Simulation summary

Formula, Symmetry, Case, Theory, Remark, Defect formation energy [eV]
Y5Ga3, "C2/m, no. 12", "Va_Y^× center (site 3 of 4), 32-atom cell, Y-rich", LDA, doubtful: it includes the strain energy of another functional's geometry, 2.9
In3Ga2P2Sb3, "C2, no. 5", "Va_Ga^× center, 30-atom cell, from the pure elements", LDA, doubtful: it includes the strain energy of another functional's geometry, 2.9
Au4AgCu2, Pbam, "neutral Au-on-Ag antisite, 28-atom cell, from the pure elements", mBEEF, doubtful: it includes the strain energy of another functional's geometry, 0.0
In2CrMnO6, "P1, no. 1", "Va_O^× center (site 2 of 6), 30-atom cell, from the pure elements", HSE06, -, 4.0